Calculated properties

Within LAK on r²SCAN geometries, an O atom (bonded to 1 In, 1 Ga and 1 Zn; 2.85 Å from the defect) at an O vacancy holding one H (charge +1; as H on metal; the missing O was bonded to 2 In and 2 Zn; nearest metals Zn at 1.8 Å, Zn at 1.8 Å, In at 2.6 Å, In at 2.7 Å and Ga at 2.8 Å) in amorphous InGaZnO4 cooled from the melt at 270 K/ps (remark: such values missed their lab check; a learned potential made the glass; the sign means little, as η is near 1) is found to have a ¹⁷O C_Q of -5.22 MHz. SrGe2 (P-3m1) (r2SCAN structure) was studied in DFT-HSE06, where its product of bulk resistivity and electron mean free path for current along a, with constant mean free path equals 89.6 ×10⁻¹⁶ Ω m², its c-axis ρ₀λ figure of merit in the constant-mean-free-path approximation equals 235 ×10⁻¹⁶ Ω m² and its ρλ product (constant mean free path, from the direction-averaged conductivity) equals 113 ×10⁻¹⁶ Ω m². A Na(Hf) center in m-HfO2 (charge -2, spin 1/2, about C1 symmetry, nucleus: O with 1 O at 2.15 Å and 4 Hf at 2.19 to 2.31 Å, 2.15 Å from the atom with the most spin) was studied in DFT-HSE06 (remark: this charge is never the stable one), where its oxygen-17 hyperfine interaction tensor eigenvalue closest to zero equals -22.4 MHz, its ¹⁷O HFC principal value Aii (second largest in magnitude) equals -23.1 MHz, its largest-magnitude principal value of the ¹⁷O hyperfine tensor equals -158 MHz and its core contribution to the ¹⁷O Fermi contact term equals 38.1 MHz. Within HISS + transition-state theory with r²SCAN prefactors, an O vacancy holding two H in amorphous In-Ga-Zn oxide (In:Ga:Zn = 4:2:3) (mean over sites) (remark: a learned potential made the glass; not checked against measurements; in r2SCAN it would probably ionise first at some sites; a larger cell would probably lower r2SCAN's barrier at some sites) is found to have a log10 of the per-second rate, lowest barrier, for 2 M–H → M–H + hydroxyl at charge 0 and 100 °C of -1.1, a log10 of the per-second rate, lowest barrier, for 2 M–H → M–H + hydroxyl at charge 0 and 250 °C of 2.9 and a log10 of the per-second rate, lowest barrier, for 2 M–H → M–H + hydroxyl at charge 0 and 400 °C of 5.2. The band of the Si-F stretch of F bonded to Si (the higher in wavenumber of 2 such; one mode per cell) on α-quartz SiO2(0001) with 9.7 F per nm² (1.4 nm² cell) was studied in r²SCAN+rVV10, where its mean bond length ⟨r⟩ of the stretching bonds equals 1.564 Å and its bond-projected interatomic force constant in Cartesian coordinates equals 34.8 eV/Å². Within RPBE, Sb substituting for Si at the (211) twin boundary in C11b WSi2 (one solute atom per 0.85 nm²) (remark: not checked against measurements) is found to have an impurity segregation energy at the most favourable site with respect to a substitutional lattice site in bulk WSi2 (negative = exothermic) of -1.25 eV. Within HSE06-D3(BJ)//r²SCAN+rVV10, a neutral Be atom on Ga's site in H-covered GaN(0001) surface (0.75 ML H coverage, 1.05 nm² surface cell) (remark: r2SCAN+rVV10 missed its lab check; the polar slab has an unscreened field) is found to have a segregation energy from the fifth atomic layer to the top atomic layer (a covered site) (negative if favourable) of -0.58 eV, a segregation energy from the fifth atomic layer to the top atomic layer (a threefold site) (negative if favourable) of -0.60 eV and a ΔE_seg from the 5th to the 3rd atomic layer (negative favours segregation) of -0.06 eV. The V(O)–H(i) complex in beta-Ga2O3 (C2/m) (3-fold Ga-coordinated O site, mean distance 1.91 Å, total magnetic moment 1 μB for q = +2 and 0 μB for q = +1, metastable configuration for q = +1) was studied in DD-r²SCAN (remark: one charge is never the lowest (negative U); the pair isn't bound at some charges), where its (2+/+) charge transition level above the VBM equals 3.02 eV and its (2+/+) charge transition level below the CBM equals 2.52 eV. A Be(In) center in bixbyite In2O3 (energetically preferred configuration in each charge state) was studied in DFT-HSE06 (remark: not checked against measurements), where its minimum principal component of the elastic dipole tensor, charge state -1, Fermi level at the valence band maximum (positive for expansion) equals -11.4 eV, its middle principal elastic dipole moment at charge -1, Fermi level at VBM (sign convention: positive expands the crystal) equals -5.7 eV and its largest principal value of the elastic dipole tensor in charge state -1 with the Fermi level at the VBM (positive for lattice expansion) equals -1.1 eV. the reaction CH3CHCHC* → CH2CHCHC* + H* on Ru/Si-terminated CsCl-type RuSi(110) was studied in r²SCAN+rVV10//rev-vdW-DF2 (remark: not checked against measurements), where its ΔrE for separately adsorbed species equals 0.56 eV. Within DFT-r2SCAN, an O atom (neighbours Ga at 1.86 Å (which has 4 O), In at 2.06 Å (6 O), In at 2.17 Å (6 O); 3.73 Å from the defect) at an O vacancy holding one H (charge -1; as H on metal; the missing O was bonded to 3 In and 1 Ga; nearest metals In at 1.6 Å, In at 1.7 Å, In at 2.5 Å, In at 3.3 Å and In at 3.4 Å) in amorphous phase of In-Ga-Zn-O with 4:1:1 cation stoichiometry (remark: such values missed their lab check; a learned potential made the glass; it may ionize in a larger cell; metals trap two of the electrons, and in HSE06 such forms are almost never as stable as charge +1) is found to have a ¹⁷O C_Q of 4.48 MHz and an electric field gradient asymmetry parameter of 0.33. the reaction SiH2F2(a) → SiHF2(a) + H(a) on IrSi(011), Si termination, b < a < c axis convention was studied in harmonic transition-state theory on RPBE//rev-vdW-DF2 (remark: the path may rise further; only an estimate, as no saddle converged; further bonds break past the saddle; the reactant is unbound in this method, so this means little), where its log₁₀ of the forward rate constant kf (s⁻¹) at 200 °C equals 8.8, its log₁₀ of the forward rate constant kf (s⁻¹) at 300 °C equals 9.3 and its log₁₀ of the forward rate constant kf (s⁻¹) at 400 °C equals 9.7. D019 Al3Y(0001) roughened by a half-monolayer strip of its own atoms between two straight steps (step separation ~10.9 Å, 137 Å² surface supercell) was studied in DFT-r2SCAN (remark: not checked against measurements), where its fraction of reflected electrons with conserved in-plane wavevector equals 0.50 and its proportion of electrons scattered into another band on reflection equals 0.31. O2 on a-Al2O3 with 7.2 F per nm² (intact molecule, surface coverage 0.90 nm^-2) was studied in r²SCAN+rVV10 (remark: one small patch, and a learned potential made the glass; the surface is metastable, as it has a lower form), where its net Bader charge of the adsorbate equals 0.00 e, its ΔE_vac on adsorption equals -0.30 eV and its adsorbate spin magnetic moment from Hirshfeld partitioning (absolute value) equals 1.95 μ_B. gaseous Mo(PMe3)2⁻ (anion of: bis(trimethylphosphine)molybdenum) was studied in ωB97M-V//ωB97X-D3(BJ) (remark: a ground state's spin is unsure; more diffuse functions might bind the anion more; the ion is at best metastable), where its spin multiplicity of the lowest electronic state equals 6. MoCl5 adsorbed on a full inhibitor layer of benzotriazole (bound by benzotriazole → C6H4N3* + ½ H2; 5.0 per nm²), less one molecule per cell, on bare (100) face of TiN (in-plane cell area 1.78 nm²) was studied in transition-state theory on rev-vdW-DF2//r²SCAN+rVV10 (remark: not checked against measurements; it binds more strongly between the inhibitors; its electronic state is in doubt; the adsorbed precursor is ionized, so this holds only at about one per cell; with estimated vibrations), where its Arrhenius activation energy of molecular desorption at 400 °C equals 0.77 eV, its log10(k_des/s⁻¹) for molecular desorption at 250 °C equals 9.4, its log10(k_des/s⁻¹) for molecular desorption at 400 °C equals 11.1 and its log10(k_des/s⁻¹) for molecular desorption at 550 °C equals 12.1. Within rev-vdW-DF2, the band of the bend of SiH bonded to two Si and Sn (the higher in wavenumber of 2 such; one mode per cell) at the reacting site after the step SiH4(g) → SiH3* + H* (at the two atoms of one dimer (bare Si and bare Sn)) on bare silicon (001) surface with a 2×1 reconstruction (2.4 nm² per periodic cell) (remark: the product may have lower forms) is found to have an ω_harm of 599 1/cm. Within DD-r²SCAN, a B(Si) center in β-Si3N4 (energetically preferred configuration in each charge state) (remark: not checked against measurements) is found to have a defect relaxation volume for q = 0 of -6.1 Å³. Within RPBE//rev-vdW-DF2, the reaction OH* → H* + O* on Si-terminated CoSi2(111) is found to have a forward barrier Ea,fwd, referenced to the adsorbed reactant of 1.05 eV. Within r²SCAN-D4//ωB97X-D3(BJ), the gas-phase dissociative electron attachment e⁻ + SiCl3(acac) → SiCl2(acac)⁻ (rearranged) + Cl (acac: acetylacetonato) (remark: not checked against measurements) is found to have a 0 K thermochemical limit for the reaction of 1.85 eV. the second intermediate in the aqueous cleavage of the Si-Ge bond of Si(OSiH3)(GeH3)2-GeH3 (a cluster model of SiGe under its native oxide) by F⁻ (3 further explicit waters, etchant at 1 mol/L, associative path; at this point: with the bond broken and a new group on the center) was studied in B3LYP-D4/C-PCM, where its Si–Ge_LG distance (LG: leaving group) equals 4.153 Å, its interatomic distance between Si and F in the new bond equals 1.645 Å and its angle of the new bond relative to the bond to the leaving group equals 172 deg. a free-standing Hf0.5Zr0.5O2 slab (parent phase: monoclinic P21/c, orientation: (-101), cation layers: 8) (alternating Hf and Zr planes, 1 HCl adsorbed per 35 Å² cell on each surface) was studied in r²SCAN+rVV10 (remark: not checked against measurements), where its surface formation energy (mean of both faces, relative to the crystal and free HCl at 0 K) equals 0.68 J/m2, its excess energy over the bulk monoclinic (P21/c) polymorph and free HCl molecules at 0 K equals 185.7 meV per cation and its E_ads per HCl on the clean slab (negative if exothermic) equals -2.290 eV. Within r²SCAN+rVV10, monoclinic (P21/c) Hf0.5Zr0.5O2 with Sr on 3.12% of the cation sites and compensating vacancies on 1.56% of the O sites (clamped to the polar phase's (111) plane at +3% biaxial strain, in its own lowest orientation, one quasi-random Zr16Hf15SrO63 cell) is found to have an effective coordination of O atoms of 3.3 and an average bond length of O of 2.135 Å. The reaction [I]* + Hf(NMe2)4 → NMe2* + [I]Hf(NMe2)3 (Hf(NMe2)4 = tetrakis(dimethylamido)hafnium) at a full inhibitor layer of iodoethane (bound by EtI → C2H4* + I* + ½ H2; 2.7 per nm²) on bare W(110) (1.48 nm² cell, gas at 10 Pa) was studied in transition-state theory on optB88-vdW//r²SCAN+rVV10 (remark: not checked against measurements; an unconfirmed saddle; with estimated vibrations), where its log10(k/s⁻¹) from the adsorbed state at 250 °C equals -6.3. Within DFT-PBEsol, Mn_Al substitutional defect at the coincidence-site interface of RuAl(110) and TiN(111) with Ti termination of TiN (areal solute density 1/1.64 nm⁻², commensurate 13:21 surface cells, θ = 11.3°, ε(TiN) = 1.7%, -1.2%) (remark: not checked against measurements; an idealized interface, with no sites tried inside the TiN) is found to have an impurity segregation energy at the most favourable site with respect to a substitutional lattice site in bulk RuAl (negative = exothermic) of -0.02 eV. the antipolar Pbca phase of HfO2 with 6.25% of the cations replaced by Y, another 6.25% by Sc and 3.12% of the O atoms removed for charge compensation (relaxed lattice parameters and positions (zero stress), one Hf28Y2Sc2O62 SQS, no configurational averaging) was studied in r²SCAN+rVV10, where its effective coordination of Y atoms equals 6.9, its average bond length of Y equals 2.289 Å, its effective coordination of Hf atoms equals 6.5, its average bond length of Hf equals 2.121 Å, its effective coordination of Sc atoms equals 6.3 and its average bond length of Sc equals 2.137 Å. perovskite SrTiO3 ((001) film at -0.5% biaxial strain, space group Cm, pseudocubic axes a ≤ b, single domain at 0 K and fixed strain) was studied in DFT-PBEsol (remark: the same calculation in r2SCAN+rVV10 missed its lab check; functionals disagree on whether it's polar; seems to include a switch that may be irreversible; the cell is polar, so this may be a frozen ferroelectric's response; its symmetry isn't settled; omits the quantum motion that keeps real SrTiO3 non-polar), where its large-signal εr (E ⊥ film plane, ±1 MV/cm) equals 270, its induced out-of-plane polarisation at a field of 1 MV/cm, in the stiffer sense equals 9.50 μC cm⁻² and its stored energy density at an out-of-plane field of 1 MV/cm in the stiffer direction equals 4.37 J/cm³. Within harmonic transition-state theory on RPBE//rev-vdW-DF2, the reaction SiCl3* → SiCl2* + Cl* on Mo/Si-terminated tetragonal MoSi2(110) is found to have a log₁₀ of the forward rate constant kf (s⁻¹) at 200 °C of 13.0, a log₁₀ of the forward rate constant kf (s⁻¹) at 300 °C of 13.1, a log₁₀ of the forward rate constant kf (s⁻¹) at 400 °C of 13.1 and a log10 of the reverse reaction rate per site in s⁻¹ at unit coverages and 300 °C of 10.0. The reaction tBuCOOH → O2CtBu* + H* (by O-H scission; tBuCOOH = pivalic acid) on clean (0001) facet of Ru (in-plane cell area 1.01 nm²) was studied in RPBE//r²SCAN+rVV10 (remark: not checked against measurements), where its reaction energy from the separated reactants to the adsorbed products, with the surface annealed equals -0.95 eV. antipolar orthorhombic (Pbca) ZrO2 with Ca on 3.12% of cation sites, compensating vacancies on 1.56% and uncompensated vacancies on 1.56% of O sites (relaxed lattice parameters and positions (zero stress), one Zr31CaO62 SQS, no configurational averaging) was studied in r²SCAN+rVV10, where its mean qB(Ca) equals 1.58 e, its mean qB(Zr) equals 2.65 e and its mean qB(O) equals -1.35 e. the bond-breaking step Si2H6* → SiH3SiH2* + H* on fluorine-precovered molybdenum (110), 10.7 F nm⁻² (slab cell with a surface area of 1.12 nm²) was studied in harmonic transition-state theory on r²SCAN+rVV10//rev-vdW-DF2 (remark: the same calculation in rev-vdW-DF2 missed its lab check on clean surfaces' barriers; the layer has a lower arrangement that the search missed; any barrier to entering the layer is left out), where its log10 of the reactive sticking coefficient at 300 °C, neglecting site blocking by the layer equals 0.0. Within LAK with a full core hole on r²SCAN geometries, an O atom (neighbours Ga at 1.86 Å (which has 4 O), Zn at 1.92 Å (3 O), Zn at 2.13 Å (4 O), In at 2.29 Å (6 O); 2.5 Å from the defect) at an O vacancy (charge +2; the missing O was bonded to 1 Ga and 3 Zn; nearest metals Zn at 2.2 Å, Ga at 2.5 Å, Zn at 2.6 Å, Zn at 2.7 Å and Zn at 3.4 Å) in amorphous phase of In-Ga-Zn-O with 1:3:6 cation stoichiometry (spectral broadening 1 eV, measured ZnO peak used as the energy calibration standard) (remark: such values missed their lab check; a learned potential made the glass) is found to have an onset energy of the oxygen K-edge NEXAFS spectrum at the 0.25 Mb level of 532.17 eV, an absorption-weighted mean photon energy ⟨E⟩ at the O K edge from 528 to 548 eV of 538.82 eV, an O K-edge XANES peak energy (peak 1 of 4) of 533.9 eV, an absorption peak position E_peak at the O K edge (peak 2 of 4) of 539.8 eV, an energy of the 3rd of 4 absorption maxima at the oxygen K edge of 543.2 eV and a photon energy of the 4th of 4 absorption maxima at the oxygen K edge of 545.9 eV.